DFT results

When a free-standing 0.86 nm diameter [10-10] nanowire of Co [P63/mmc] (24 atoms per repeat) is calculated with PBEsol, the fraction of bulk bonds broken in the ideal cut (bond cutoff 2.92 Å) is 27 % and the ratio of undercoordinated to total atoms Nuc/N_tot for the ideal bulk truncation is 75 %.

We ran r2SCAN on a freestanding nanowire (growth direction [100], diameter 1.65 nm) of Mo1 Si2 [I4/mmm] (51 atoms per repeat, as Mo17Si34) and found that its fraction of bulk bonds broken in the ideal cut (bond cutoff 3.13 Å) is 16 % and its ratio of undercoordinated to total atoms Nuc/N_tot for the ideal bulk truncation is 45 %.